DFT results

crystal	space group	system	method	remark	result
the reaction cyclo[CCCH2CH2CH(O)CH]* → CCH2CH2CH(O)CHC* on Ru(0001)	-	-	harmonic transition-state theory on rev-vdW-DF2	this method missed its lab check on barriers	log10 of the forward rate constant in s⁻¹ at 200 °C 9.2; log10 of the forward rate constant in s⁻¹ at 300 °C 9.8; log10 of the forward rate constant in s⁻¹ at 400 °C 10.3; log10 of the reverse rate constant in s⁻¹ at 300 °C 2.0
β-Si3N4(0001) with NH2 and NH coverages of 6.0 and 6.0 nm⁻²	-	band of the Si-I stretch of I bonded to Si (mixed with the skeletal bend at SiH2 bonded to I and N; one mode per cell) at the reacting site after the step N-H* + SiH2I2 → N-SiH2I* + HI, 1.5 nm² cell	GGA-PBEsol	not checked against measurements; the product may have lower forms; less sure, as it couples to atoms that were held	infrared band strength per cell for out-of-plane polarisation 7.6 km/mol
Si(111), with one H on each top Si atom, after adsorbing 3.5 H per nm²	-	removal of one surface atom as SiH2(g), 1.15 nm² cell	r2SCAN+rVV10	not checked against measurements; a rebuilt layer, which a real surface needn't reach; an upper bound	lowest removal energy found among the sites, with any ligands supplied by the surface 4.47 eV
thermal ALD of CoAl on Al/Co-terminated CoAl(110) from Co(Me-amd)2, then Al(CH3)2Cl, then H2	-	doses: 10 Pa for 2 s then 100 Pa for 10 s then 100 Pa for 10 s, with 5 s purges, Me-amd: N,N'-dimethylacetamidinate	a mean-field microkinetic model on rev-vdW-DF2 (worse than guessing on published processes)	this model missed its lab check; the model has no sink for the precursor's carbon, so any that stays limits growth; self-limited growth	net number of Al atoms deposited per unit area per cycle at 400 °C 4.5 atoms/nm²; net number of Co atoms deposited per unit area per cycle at 400 °C 4.5 atoms/nm²
bcc Mo(100) roughened by a compact island of about half a monolayer of its own atoms	-	159 Å² surface cell	r2SCAN + Boltzmann transport	this method missed its lab check; the bare face reconstructs in this cell	diffuse scattering fraction 1 - p (0 for specular scattering) 0.820; resistivity increase due to surface scattering times film thickness, per surface, for thick films 10.49 μΩ cm nm
junction of two (0001)-oriented hexagonal close-packed ruthenium crystals separated by 4 atomic planes of (001)-oriented HfN in the sodium chloride structure	-	listed from the bottom up, matched at 5:3:5 surface cells, strained by up to 2.3%, each crystal's close-packed rows turned from the last one's by 14° then 14°	r²SCAN	an idealized interface	interfacial interlayer distance at the upper HfN/Ru interface 2.50 angstrom; shortest N-Ru distance across the top HfN/Ru interface 2.34 angstrom; shortest Hf-Ru distance across the top HfN/Ru interface 2.56 angstrom
monoclinic ZrO2	P21/c	F on O's site next to a vacancy of O, charge 0, spin 1/2, on the O site with 4 Zr at a mean 2.21 Å and the O site with 3 Zr at a mean 2.09 Å, about C1 symmetry, nucleus: Zr with 6 O at 2.09 to 2.26 Å, 3.34 Å from the atom with the most spin	HSE	-	Voronoi atomic spin population ρ 0.122 electrons; Ns↑ − Ns↓ in the atom's PAW sphere 0.007 electrons; PAW-sphere p spin population of the atom 0.001 electrons; integrated d spin density inside the atomic PAW sphere 0.073 electrons
amorphous multicomponent oxide with In, Ga and Zn cations in a mole ratio of 1:1:4	-	O atom (neighbours Zn at 1.89 Å (which has 3 O), Zn at 1.99 Å (4 O), In at 2.22 Å (4 O), In at 2.35 Å (6 O); 2.11 Å from the defect) at an O vacancy holding one H (charge 0; as H on metal; the missing O was bonded to 2 In and 2 Zn; nearest metals In at 1.9 Å, In at 2.2 Å, Zn at 2.3 Å, Zn at 2.5 Å and In at 3.5 Å)	HSE06 on r2SCAN geometries	a learned potential made the glass; it may ionize in a larger cell; this form is never the stable one in HSE06	Ns↑ − Ns↓ in the atom's PAW sphere 0.005 electrons; atomic p spin population (PAW sphere) 0.060 electrons
gaseous AsH(NHMe)	-	name: hydrido(methylamido)arsenic	ωB97M-V//ωB97X-D3(BJ)	not checked against measurements	adiabatic IE 7.01 eV
Al,Ta co-doped antipolar orthorhombic Pbca Hf0.5Zr0.5O2 with 3.12% Al and 3.12% Ta on the cation sites	-	stress-free, one quasi-random Hf15Zr15AlTaO64 cell	GGA-PBEsol	not checked against measurements	energy relative to the polar o-phase (Pca2_1) -8.9 meV per formula unit
amorphous InGaZnO4 (cooled at 3 K/ps)	-	O atom (neighbours Ga at 1.98 Å (which has 5 O), In at 2.16 Å (4 O), In at 2.22 Å (6 O), In at 2.32 Å (6 O)), defect-free, quenched sample 2, rearranged to a lower form, 1 eV broadening, energy scale calibrated to ZnO's measured peak	r2SCAN with half a core hole	such values missed their lab check; a learned potential made the glass	O K-edge absorption onset at a cross section of 0.25 Mb 531.78 eV; center of gravity of the O K-edge absorption from 528 to 548 eV 538.34 eV; position of the 1st of 2 absorption peaks at the O K edge 533.5 eV; energy position of oxygen K-edge XANES peak 2 of 2 537.8 eV
clean In2O3(111), bixbyite (D5_3) structure	-	top In atom (originally bonded to 5 O) carrying 3 Cl and 2 N2H4 (the surface has 3 H on its O atoms), 1.78 nm² cell	r2SCAN+rVV10	a state may be metastable	Bader charge of the In atom 1.77 e; total ligand charge from Bader analysis -1.71 e; distance the In atom is displaced outwards 2.62 angstrom; shortest indium–surface bond length 2.18 angstrom; CN of In to the surface (remaining bonds, excluding ligands) 1
N on O's site in amorphous In-Ga-Zn oxide (In:Ga:Zn = 2:1:2)	-	at an O site originally bonded to Ga at 1.82 Å, Ga at 1.85 Å, Zn at 1.98 Å	DD-PBE0	a learned potential made the glass; not checked against measurements, and a related check on crystals missed; one site in one model	(+1/-1) CTL below the CBM 1.01 eV; (+1/-1) CTL above the VBM 2.08 eV
pair of neutral As and Cs atoms in vacuum	-	lowest electronic state found, head-on collision, by centre-of-mass energy	scalar-relativistic ωB97M-V	not checked against measurements	distance of closest approach r0 at E = 1 eV 2.264 angstrom; distance of closest approach r0 at E = 3 eV 2.060 angstrom; distance of closest approach r0 at E = 10 eV 1.789 angstrom; distance of closest approach r0 at E = 30 eV 1.516 angstrom; distance of closest approach r0 at E = 100 eV 1.200 angstrom; distance of closest approach r0 at E = 300 eV 0.925 angstrom
gas-phase reaction Rh(iPr-amd)(cod) + H2 → RhH(cod) + HiPr-amd	-	cod: 1,5-cyclooctadiene, iPr-amd: N,N'-diisopropylacetamidinato	ωB97M(2)//PBE0-D3(BJ)	not checked against measurements	reaction enthalpy at 298 K 157.5 kJ/mol
step Al(C2H5)3I* + Cu* → Al(C2H5)2I* + Cu(C2H5)* on the Al-terminated (001) facet of the θ phase of CuAl2	-	-	harmonic transition-state theory on RPBE//rev-vdW-DF2	the surface itself rearranges; the saddle is only one stage's, and another may be higher; DFT didn't follow the whole path; further bonds break past the saddle	log₁₀(k1/s⁻¹), forward step, per site with θ = 1 for each adsorbed reactant, T = 200 °C 5.7; log₁₀(k1/s⁻¹), forward step, per site with θ = 1 for each adsorbed reactant, T = 300 °C 6.9; log₁₀(k1/s⁻¹), forward step, per site with θ = 1 for each adsorbed reactant, T = 400 °C 7.8
sapphire (Al2O3)	-	cobalt-for-aluminum substitution (Co_{Al}), in the growth that favours it most, with chemical potentials relative to the elements of -1.77 eV for Co and -6.62 eV for Al	r2SCAN with HSE06 band edges	not checked against measurements	defect formation energy of the +2 charge state for EF at the valence band edge -1.73 eV; defect formation energy of the +1 charge state for EF at the valence band edge -1.27 eV; defect formation energy of the 0 charge state for EF at the valence band edge 0.34 eV; defect formation energy of the -1 charge state for EF at the valence band edge 4.32 eV; defect formation energy of the -2 charge state for EF at the valence band edge 11.09 eV; formation energy ΔEf with the Fermi level at the center of the bandgap 0.27 eV
m-HfO2	-	vacancy–carbon defect pair (V_{O}–C_{O}), charge -1, spin 1/2, on the O site with 4 Hf at a mean 2.20 Å and the O site with 3 Hf at a mean 2.08 Å, about C1 symmetry, nucleus: Hf with 6 O at 2.09 to 2.29 Å and 1 C at 2.17 Å, 6.12 Å from the atom with the most spin	PBEsol on HSE06 geometries	hardly checked against measurements for such a metal; the orbital term is left out, and may be large; the isotropic part lacks core polarization	isotropic component of the ¹⁷⁷Hf hyperfine tensor 28.2 MHz; axial hyperfine constant b of hafnium-177 with A∥ = a + 2b 1.39 MHz
the aqueous cleavage of the W-O bond of WO2(OH)-OWO2OH (a cluster model of WO3) by two HF	-	3 further explicit waters, etchant at 1 mol/L, its parts already together, a path on which the metal first binds the new group	PBE0-D3(BJ)/SMD//B3LYP-D4	this method missed its lab check; rough, as its top isn't a saddle; the metal has fewer neighbors than in many solids, so may react far more easily than its film; the metal may hold too few waters; ωB97M-V's barriers on metals are below measured ones; forms with a further bridge, which can be much lower, were left out	activation free energy at 25 °C (largest rise from the reactants or any earlier minimum) 50.8 kJ/mol; decadic logarithm of the Eyring–Polanyi rate per bond in s⁻¹ at 25 °C with the pre-formed etchant complex at 1 mol dm⁻³ 3.9
bare (110) face of tungsten	-	(cyclopentadienyl)tris(dimethylamido)hafnium adsorbed on a full inhibitor layer of hexafluoroacetylacetone (enol) (bound by Hhfac → C5HO2F6* + ½ H2; 2.0 per nm²), 1.48 nm² cell	optB88-vdW//r2SCAN+rVV10	not checked against measurements	molecular adsorption energy, E(surface + molecule) − E(surface) − E(molecule) -1.17 eV
fluorosilicate glass (SiOF) with 7% F (modelled as Si36F8O68)	-	reaction Si-O + NH3 → Si-NH2 + H-O of one molecule with one Si-O bond, at one 1.61 Å bond picked for a low transition state, with the attacked Si bonded to 1 F and 3 O, and the leaving O to 2 Si at an angle of 135° to the bond	rev-vdW-DF2 on r2SCAN+rVV10 geometries	the same calculation in r2SCAN+rVV10 missed its lab check on reaction energies; the glass is a bond-switching model	overall reaction energy from the free gas molecule and guest-free glass to the product (negative if downhill) 0.18 eV
a single Ru adatom on one layer of pseudomorphic Ti on Ta(110)	-	-	GGA-PBEsol	not checked against measurements; the program warned about an electronic state; the added element's arrangement is assumed	surface migration energy by the hopping mechanism, easiest direction 0.331 eV
w-AlN	-	vacancy–boron defect pair (V_{Al}–B_{Al}), charge 0, spin 3/2, about C1 symmetry, nucleus: B with 4 N at 1.59 to 1.67 Å, part of the defect, 1.59 Å from the atom with the most spin	HSE	in a test radical the isotropic part was over 25% off the all-electron value	¹¹B isotropic HFCC -7.66 MHz; axial part b of the boron-11 hyperfine tensor (where A∥ = a + 2b) 0.89 MHz
the reaction SiH3OCH(CH2N(CH3)2)(CH3)* → SiH2OCH(CH2N(CH3)2)(CH3)* + H* on Ni/Si-terminated NiSi(010) (axes b < a < c)	-	-	r2SCAN+rVV10//rev-vdW-DF2	the same calculation in rev-vdW-DF2 missed its lab check; it probably has a faster way to split	transition-state energy relative to the adsorbed reactant 0.07 eV; transition-state energy referenced to the vapour-phase reactant -1.95 eV
rutile SnO2	P4_2/mnm	oxygen vacancy (V_{O}), charge 0, atom: O with 3 Sn at 2.07 to 2.08 Å, 2.9 Å from the defect	PBEsol ΔSCF on r2SCAN geometries	such values missed their lab check	O 1s core-level shift (CLS) referenced to the ideal bulk crystal 0.01 eV
amorphous multicomponent oxide with In, Ga and Zn cations in a mole ratio of 1:3:6	-	mean spectrum of 8 random O atoms, defect-free, quenched sample 2, 1 eV broadening, energy scale calibrated to ZnO's measured peak	LAK with a full core hole on r2SCAN geometries	such values missed their lab check; a learned potential made the glass	O K-edge absorption onset at a cross section of 0.25 Mb 532.37 eV; center of gravity of the O K-edge absorption from 528 to 548 eV 538.52 eV; O K-edge absorption peak energy (single peak) 534.9 eV
NO adsorbed on Al/Rh-terminated RhAl(110)	-	1.01 nm² cell	r2SCAN+rVV10//rev-vdW-DF2	not checked against measurements	mean energy of adsorption per adsorbed species at 1.0 nm⁻² (more negative = stronger binding, zero = unbound) -1.60 eV; mean energy of adsorption per adsorbed species at 4.0 nm⁻² (more negative = stronger binding, zero = unbound) -1.61 eV; mean energy of adsorption per adsorbed species at 5.9 nm⁻² (more negative = stronger binding, zero = unbound) -1.58 eV; mean energy of adsorption per adsorbed species at 7.9 nm⁻² (more negative = stronger binding, zero = unbound) -1.60 eV; mean energy of adsorption per adsorbed species at 11.9 nm⁻² (more negative = stronger binding, zero = unbound) -1.39 eV; mean energy of adsorption per adsorbed species at 13.8 nm⁻² (more negative = stronger binding, zero = unbound) -1.22 eV
galena (PbS)	Fm-3m	tin-for-lead substitution (Sn_{Pb})	DD-RSH-CAM	-	d_min(Sn–S), q = +2 2.59 angstrom; off-center distance of the Sn dopant, charge state +2 0.00 angstrom
gas-phase ion-pair formation e⁻ + InH2(NEtMe) → InH2⁻ + NEtMe⁺ (rearranged) + e⁻	-	-	r2SCAN-D4//ωB97X-D3(BJ)	not checked against measurements	thermodynamic energy threshold E_thr at 0 K 6.50 eV
TiN	Fm-3m	V_Ti at the peak of the γ-line for 1/2[1-10] shear on the (110) plane	PBEsol on r2SCAN geometries	not checked against measurements	E_seg at the site nearest the fault plane, negative for binding -0.095 eV
reaction FeCl2(CO)⁺(g) → FeCl2(g) + CO⁺(g)	-	-	ωB97M-V//ωB97X-D3(BJ)	not checked against measurements	fragmentation energy at 0 K 5.03 eV
polar Pca2₁ phase of ZrO2 with 12.5 cat.% Al and compensating vacancies on 3.12% of O sites, the Al filling adjacent cation planes perpendicular to b in turn	-	stress-free, Zr28Al4O62 cell, single domain, axis 1 the long one and 3 along the polarization as counted from fluorite	GGA-PBEsol	not checked against measurements; the polar phase is strongly distorted	stiffness coefficient C11 285 GPa; stiffness coefficient C22 378 GPa; stiffness coefficient C33 384 GPa; stiffness coefficient C23 127 GPa; stiffness coefficient C13 99 GPa; stiffness coefficient C12 112 GPa